At the DD-PBE0 on HSE06 geometries level, O_{i}-In_{Si} in Si (charge 0, spin 1/2, about Cs symmetry, nucleus: In with 4 Si at 2.51 to 2.65 Å, part of the defect, 2.65 Å from the atom with the most spin) shows a net spin on the atom (in its Voronoi cell) of 0.128 electrons.
At the RPBE//rev-vdW-DF2 level, CH3N adsorbed on Si-terminated MnP-type RhSi(011) (axes b < a < c) (remark: the same calculation in rev-vdW-DF2 missed its lab check) shows a formation energy (against CH4(g), NH3(g) and H2(g)) of 2.06 eV.